## missing O atom with Se added, near the boundary of amorphous SiO$_{2}$ on amorphous InGaZnO$_{4}$, 0.8 Å deep in a-InGaZnO$_{4}$, measured from interface 1
HSE results
remark: one site in one model; the glass itself may hold the carrier; this method missed its lab check
transition level above valence band of amorphous InGaZnO4 (+2/0): 1.95 eV

## missing O atom with N added, near the boundary of amorphous Al$_{2}$O$_{3}$ on amorphous InGaZnO$_{4}$, 2.4 Å deep in a-InGaZnO$_{4}$, measured from interface 1
TASK results
remark: one site in one model; a metastable level in HSE06; the glass itself may hold the carrier; the defect moves or rebonds away from this site; includes a wider rearrangement of the stack; its depth differs with its charge; the same calculation in HSE06 missed its lab check
transition level above valence band of amorphous InGaZnO4 (+4/+3): 1.95 eV

## substitutional carbon (C_O) with additional hydrogen near the a-HfO$_{2}$/a-InGaZnO$_{4}$ heterointerface, 6.7 Å deep in a-InGaZnO$_{4}$, measured from interface 1
HSE results
remark: one site in one model; the glass itself may hold the carrier; the passivant doesn't stay bonded at the defect; a nearby site is lower; a lower state of another sort isn't counted; includes a wider rearrangement of the stack; an unsure charge correction; this method missed its lab check
transition level above valence band of amorphous InGaZnO4 (+7/-1): 2.61 eV